We ran DFT (PBE) on MgCdZn2O4 [Cm] (-1% biaxial strain in the (001) plane) and found that its hole mass (harmonic mean over directions) is 0.584 m_e, its energy relative to the unstrained cell is 1.486 meV/atom and its mean in-plane stress, positive in tension is -1.471 GPa.

We ran PBE+D3(BJ) on SrSbSe3 [#148] and found that its calculated smallest direct gap is 1.527 eV.

We ran DFT (PBEsol) on Pb3Si3N8 [R3] and found that its density is 7.575 g/cm³, its mean distance to the nearest neighbour is 1.836 Å, its lattice constant a is 9.811 Å, its lattice constant c is 6.453 Å and its mean distance from the Pb site to its 4 nearest neighbours is 2.115 Å.

We ran r²SCAN+rVV10 on WSe3 [#130] (biaxial ε∥ = -1%, (001) plane) and found that its hole mass (harmonic mean over directions) is 1.313 m_e.